Calculated properties

Calculations on InWN3 in P21/m with MS0 yield a harmonic average of the effective mass of holes over crystal directions of 1.474 mₑ. Calculations on Li₂CdSnTe₃Se in No. 8 with DFT (PBEsol) yield a harmonic average of the effective mass of holes over crystal directions of 0.327 mₑ, an isotropic shear modulus μ (Hill approximation) of 10.53 GPa, a polycrystalline Young's modulus (Hill) of 28.18 GPa, a largest normal-mode wavenumber at the simulation cell's Brillouin-zone center of 365.7 cm^-1, an energy of mixing ΔE_mix (reference states: Li₂CdSnTe₄ and Li₂CdSnSe₄, both in space group I-42m) of 2.544 meV/atom and a ν_H of 0.338.